Simulation summary

- In5AlN6 (R3), neutral In vacancy (site 1 of 3), 24-atom cell: PBEsol (remark: doubtful) maximum atom-resolved spin moment 0.474 Bohr magnetons